| Formula | Case | Method | Ground-state q_Bader(Te) [e] | Change in Te Bader charge relative to the perfect crystal [e] |
|---|---|---|---|---|
| CdTe (cadmium(II) telluride) | Cd-site Ta, charge +3, atom: Te with 1 Ta at 2.64 Å and 3 Cd at 3.08 Å, 2.6 Å from the defect | r²SCAN | -0.64 | -0.04 |